Calculated properties

Q: What does r²SCAN+rVV10 give for the etch step (*O)3SiCl + Cl2(g) → (*O)2SiCl2 + *OCl (Cl2 breaking the Si-O back bond) on α-cristobalite SiO2(101) with 4.9 single silanols per nm² (1.63 nm² cell)?
A: The pre-reaction highest occupied energy level of the slab with respect to vacuum is -8.23 eV, the E$_{LUMO}$ − E$_{vac}$ of the slab before reaction is -1.58 eV and the transition-state shift in the cell's outward dipole moment, referenced to the surface before the step is -0.10 e Å.

Q: What does r²SCAN+rVV10 give for the reaction Si-H* + AlCl3 → Si-AlCl2* + HCl (ligand exchange on a hydrogen-ended surface) on hydrogen-terminated Si(111) surface with one H atom bonded to each topmost Si (1.15 nm² supercell) (remark: its k-points omit Γ, so the gap may be too wide)?
A: The vacuum-aligned highest occupied eigenvalue of the initial slab is -5.05 eV, the vacuum-referenced LUMO level of the slab prior to the reaction is -3.62 eV and the highest occupied level of the slab relative to the vacuum level after the reaction and removal of any gaseous product is -5.45 eV.